First-principles data

MgAlO(BO3) (Pmc21)
functional: r2SCAN+U, scaled to measurement
r²SCAN+U emission energy E_em of Mn²⁺: 1.54 eV

Ca2MgScAlSiS8 (P21/m)
functional: r2SCAN+U, scaled to measurement
r²SCAN+U emission energy E_em of Mn²⁺: 1.81 eV

MgS5Br4 (P1)
functional: r2SCAN+U, scaled to measurement
r²SCAN+U emission energy E_em of Mn²⁺: 2.46 eV

MgCdHfO4 (P4122)
functional: r2SCAN+U, scaled to measurement
r²SCAN+U emission energy E_em of Mn²⁺: 1.73 eV

CaCdBe2F8 (I-4m2)
functional: r2SCAN+U, scaled to measurement
r²SCAN+U emission energy E_em of Mn²⁺: 2.61 eV

Pb3CdI8 (R-3m)
functional: r2SCAN+U, scaled to measurement
r²SCAN+U emission energy E_em of Mn²⁺: 1.80 eV

CaSnO3 (Pnma)
functional: r2SCAN+U, scaled to measurement
r²SCAN+U emission energy E_em of Mn²⁺: 2.01 eV

SrCa2F6 (I4/mmm)
functional: r2SCAN+U, scaled to measurement
r²SCAN+U emission energy E_em of Mn²⁺: 2.37 eV